First-principles data

Compound & Space group & Method & Result \\
\hline
rhombohedral Ti₂Hf₄C & R-3m & DFT (PBEsol) & ωln 14.9 meV; electron–phonon coupling constant times mean square phonon energy 182 meV² \\
orthorhombic AlIn₂NaTe₄ & I222 & r2SCAN+rVV10 & magnetization M 0.0 Bohr magnetons per atom \\